formula	space group	system	theory	remark	result
GaN	-	Sc–Li complex (Sc_Ga–Li_Ga), overall spin moment 2 μB when the defect charge is 0, 1 μB when it is -1	DFT-HSE06	the spin is unsure; such energies were too low in their lab check	vertical emission energy if radiative (electron capture at charge 0) 1.94 eV; vertical photoionization energy (hole release from charge 0) 1.27 eV
polar Pca2₁ HfO2 with cation-site fractions of 12.5% Sc and 6.25% W	-	zero external stress, single Hf26Sc4W2O64 SQS cell, concerted ferroelectric switching by O migration across the cation layers via Pbcm	DFT-PBEsol	the same calculation in r2SCAN+rVV10 missed its lab check; real films switch at far lower fields	intrinsic coercive field from the path's steepest slope (forward) 19.9 MV/cm; intrinsic coercive field from the path's steepest slope (backward) 21.0 MV/cm
Si nitride Si-N bond cleavage by HF2⁻ (Si(OH)3-NH2 cluster, aqueous phase)	-	2 extra explicit H2O, [etchant] = 1 M, associative pathway	ωB97M-V/C-PCM//B3LYP-D4	this method missed its lab check; the change with temperature is unreliable; ωB97M-V's Si-N barriers are far below those from measured etch rates	log10 of the Eyring rate per bond in s⁻¹ (80 °C, 1 mol/L of etchant) 4.5
tetragonal TiBaO3	No. 99	Pt dopant on a Ba site (Pt_Ba)	r2SCAN with HSE06 band edges	the perfect host is probably unstable at 0 K	zero phonon line (electron capture at charge +1) 1.91 eV; relaxation energy (electron capture at charge +1) 0.99 eV; mean phonon energy (electron capture at charge +1) 67 meV; lower bound on the Huang Rhys factor (electron capture at charge +1) 14.7; classical barrier to nonradiative capture (electron capture at charge +1) 0.21 eV; emission width at 300 K (electron capture at charge +1) 0.65 eV